Computed values

[PET-OMAD-S (machine-learned potential)] Cu₅Ni in C2/m, -1% biaxial strain in the (001) plane: strain-induced change in total energy = 2.231 meV per atom, average in-plane stress (tensile positive) = -3.302 GPa
[PBE] AuCuSn₂ in P3̄m1: DOS near EF (about ±0.2 eV) = 0.321 states/eV per atom
[SevenNet-0 (machine-learned potential)] MnS in R-3m, -3.6% biaxial strain in the (0001) plane: strain-induced change in total energy = 16.14 meV per atom, average in-plane stress (tensile positive) = -4.501 GPa
[PET-OMat-S (machine-learned potential)] Al₅Ni in C2/m: Hill shear modulus = 35.86 GPa, modulus of elasticity (Hill average) = 96.00 GPa, Poisson's ratio (Voigt–Reuss–Hill average) = 0.339, longitudinal sound velocity vl (polycrystalline) = 6.382 km/s, polycrystalline transverse sound velocity = 3.153 km/s, θD from elastic constants = 428.7 K
[r2SCAN] Ca₂O₆SnZr in P4/mmm: calculated minimum direct band gap = 3.644 eV
[PET-MAD-S 1.6 (machine-learned potential)] CdLiPtSn in F4̄3m: volume per atom = 17 Å³/atom
[Stillinger-Weber (force field)] HgSe₂Zn in P3m1: elastic stiffness constant C44 = 17.43 GPa
[r²SCAN+rVV10] manganese disulfide in Fd3̄m, no spin (remark: doubtful: it includes the strain energy of another functional's geometry): energy relative to the FM-initialized state = 1687 meV per Mn atom
[PBEsol0] FeO₃Sc in R32, on the lattice of FeGaO3: magnetic moment per atom = 0.0 Bohr magnetons per atom
[PBE+D3] AsBInSb in Pmm2, +1% biaxial strain in the (001) plane, other dimensions held: DOS near EF (about ±0.2 eV) = 0.411 states/eV per atom, average vF = 6.564 10⁵ m/s
[PBEsol] Y5Sb3 in P63/mcm, -1% uniaxial strain along [1-100]: average transverse strain = 0.279 %
[PBE0] aluminum vanadate in I4̄m2, +1% biaxial strain in the (100) plane, other dimensions held: calculated energy band gap = 2.4 eV
[r²SCAN+D3(BJ)] GaB7N8 in Imm2: me* = 0.62 m_0
[PBEsol] Li2Fe2PAs in P4mm: calculated energy band gap = 0.0 eV
[PBE+U] LuO₆TeV in P3̄1c: volume per atom = 13 Å³/atom
[GLLB-SC] AlGa₄In₂ScSe₁₂ in P1, -0.75% biaxial strain in the (010) plane: calculated minimum direct band gap = 1.516 eV
[vdW-DF-cx] B-tantalum pentoxide, at 6 GPa: me* = 1.31 m_0
[LDA] SSe₃Ti₂, 2D slab: mean nearest-neighbor separation = 2.457 Å, thickness between the outermost atoms = 3.125 Å, unit-cell parameter a = 6.810 Å, average Ti-site bond length (6 nearest neighbors) = 2.480 Å
[PW91] AlLi₂Rh in F4̄3m: enthalpy of formation = -0.5 eV/atom
[HSE06@PBE] germanium nitride in I4̄3d: calculated energy band gap = 3.0 eV
[HSE06] sodium oxide in P6₃/mmc: calculated energy band gap = 2.9 eV
[LDA] Cu3In5Sn3Sb in Amm2: enthalpy of formation = 0.1 eV/atom
[SCAN] BiInS₃, 2D slab (remark: doubtful): conduction band minimum below the vacuum level = 4.7 eV
[PBE] W2TeSe3, sheet: calculated minimum direct band gap = 1.496 eV
[LDA] chalcopyrite copper indium diselenide, +1.6% biaxial strain in the (100) plane: strain-induced change in total energy = 2.206 meV per atom, average in-plane stress (tensile positive) = 0.915 GPa
[PBEsol] CsCl-type rubidium bromide, +2.25% uniaxial strain along [110] (remark: doubtful): directionally averaged hole effective mass (harmonic mean) = 1.103 m_0
[PBE] ZrMg3 in Pm-3m, on the lattice of ZrCd3 (remark: without LO-TO splitting): ω_max(Γ) = 270 cm⁻¹
[MS2] Si₂TiV in Cmmm, +1.5% uniaxial strain along [001]: DOS near EF (about ±0.2 eV) = 0.612 states/eV per atom, strain-induced change in total energy = 1.920 meV per atom, stress along the uniaxial loading direction (positive for tension) = 2.666 GPa
[PBEsol] CoFe₂Pd₅ in P4/mmm: volume per atom = 14 Å³/atom
[MS2] GeSi in Ama2: volume per atom = 21 Å³/atom
[GLLB-SC] BaO₆PbZr₂ in Amm2 (remark: doubtful): directionally averaged hole effective mass (harmonic mean) = 1.874 m_0
[vdW-DF-cx] MoSTe in R3m, +1.2% biaxial strain in the (0001) plane: strain-induced change in total energy = 3.597 meV per atom, average in-plane stress (tensile positive) = 2.236 GPa